Task: estimate the PET-MAD-S 1.6 (machine-learned potential) result for a 2D sheet of As1 Ga2 I1 (space group Cm) (1-layer-thick film) (remark: doubtful: it includes the strain energy of another functional's geometry).
Answer: formation enthalpy -0.22 eV/atom

Task: estimate the GGA-PBE result for the (100) surface of CaMnSi (space group P4/nmm) (7.8 Å film).
Answer: net magnetic moment μ 0.70 Bohr magnetons per atom

Q: What does GGA-PBE give for Sb_Ge in A15 Nb3Ge (25% Sb doping) (remark: doubtful)?
A: The density of states N(E) averaged over approximately E_F ± 0.4 eV is 0.901 states/eV per atom.

Q: What does GGA-PBEsol give for an O4 Si1 Sn1(0 1 0) slab (space group Cmmm) (9.7 Å thick film)?
A: The ionization potential (IP) is 7.02 eV.

Q: What does revPBE+D3(BJ) give for the (100) surface of GaAl4P5 (space group I-4m2) (3.9 Å film)?
A: The CBM depth below vacuum is 3.66 eV.

Task: estimate the rVV10 result for a 2D sheet of Sc4 Se1 Te5 (space group Cm) (layer count 2).
Answer: cleavage energy E_cl 0.38 J/m²

Task: estimate the WC result for neutral V_Cd in Cd1 O3 Sn1 (space group C2/m) (30-atom host supercell, chemical potentials taken from the elemental phases) (remark: doubtful: it includes the strain energy of another functional's geometry).
Answer: ΔE_f 5.31 eV

Q: What does GGA-PBE give for a neutral C interstitial in R8 Ge (space group R-3) (32-atom cell)?
A: The maximum displacement of a host atom from its unrelaxed position is 0.853 angstrom.